{"compound": "P4_2/mnm GeO2(100) covered by R3m MoS2(0001), coincidence cell 2", "method": "r2SCAN+rVV10", "work per unit area to separate the interface into two free surfaces [J/m^2]": 0.307, "minimum atom–atom distance between film and substrate [angstrom]": 3.07, "dipole-induced potential shift at the interface [eV]": -0.282}
{"compound": "WSSe monolayer (S side down) supported on Pd(111)", "method": "r2SCAN+rVV10 with HSE06 band edges", "remark": "this method failed a lab check: a barrier's change between two contacts, against spectra", "barrier height Φ_Bn [eV]": 0.879, "barrier height Φ_Bp [eV]": 1.05}